Calculated properties

Zr₂MoSi₂ (P4/mbm) | r2SCAN | R(450 nm): 49 % | R(550 nm): 52 % | R(633 nm): 52 % | R(650 nm): 52 %